formula; space group; functional; V/N [Å³ per atom]
GaAl5As6; P-4m2; GFN1-xTB (tight binding); 22